1. half-Heusler DyNiBi, hole carriers: r²SCAN+SOC (remark: The undoped crystal's own electrons and holes change the coefficient by 10 μV/K or more up to 10¹⁸ per cm³ at 300 K, up to 10¹⁹ at 600 K and up to 10²⁰ at 900 K, and the second set's often at heavier doping and lower temperature too. Those values, of which some even have their sign reversed, hang on the gap, and on giving electrons and holes the same relaxation time. In the DFT code and without spin-orbit coupling, HSE06 gives these bands a gap of 0.31 eV) Seebeck coefficient at 600 K and a carrier concentration of 1e+18 cm⁻³ 22 μV K⁻¹, Seebeck coefficient at 600 K and a carrier concentration of 1e+19 cm⁻³ 150 μV K⁻¹, Seebeck coefficient at 600 K and a carrier concentration of 1e+20 cm⁻³ 162 μV K⁻¹, Seebeck coefficient at 600 K and a carrier concentration of 1e+21 cm⁻³ 55 μV K⁻¹